1. rhombohedral Ti₂Co₃Ir intermetallic [R-3m]: MACE-MPA-0 (machine-learned potential) (remark: doubtful: the cell and its end members may not have kept one structure) energy of mixing from TiCo2 and TiIr2 in the Fd-3m structure -82.71 meV/atom